First-principles data

Compound  Case  Method  Remark  Log10 of the rate constant in cm³ molecule⁻¹ s⁻¹ (100 °C, high-pressure limit)  Log10 of the rate constant in cm³ molecule⁻¹ s⁻¹ (200 °C, high-pressure limit)  Log10 of the rate constant in cm³ molecule⁻¹ s⁻¹ (300 °C, high-pressure limit)  Log10 of the rate constant in cm³ molecule⁻¹ s⁻¹ (400 °C, high-pressure limit)
gas-phase reaction Mo(cyclo[CH2CHCHCHCHCHCH])(CO)2 + Si(OH)(CH3)(OSiH3)2 → MoH(cyclo[CH2CHCHCHCHCHCH])(OSi(CH3)(OSiH3)2)(CO)2  second reactant: a molecular model of a silanol beside a methyl; surface modeled: a low-k organosilicate  transition-state theory with Eckart tunneling on PW6B95-D3(BJ)//ωB97X-D3(BJ)  not checked against measurements  -17.0  -17.0  -17.0  -16.9
gas-phase protolysis Zr(N(CH₃)₂)4 + CH₃OH → Zr(N(CH₃)₂)3(CH₃O) + HN(CH₃)₂  -  transition-state theory with Eckart tunneling on PW6B95-D3(BJ)//ωB97X-D3(BJ)  the same calculation in ωB97M-V missed its lab check on rates; overstated, as the saddle lies below the reactants  -10.8  -11.6  -12.1  -12.4